Calculations on the dication [Hf(C2H3O2)2(H2O)4]²⁺ in water (dodecahedral, singlet, ligand bound by 4 carboxyl O; ligand, in any protonation state: acetate) with ωB97M-V/SMD//B3LYP-D4 with no outer waters yield a lowest Wiberg bond index (WBI) among the Hf–carboxyl O bonds of 0.41, a largest Wiberg bond index between Hf and a carboxyl O of the ligand of 0.43, a minimum Hf–water Wiberg bond order of 0.40 and a maximum Hf–OH₂ Wiberg bond index of 0.44.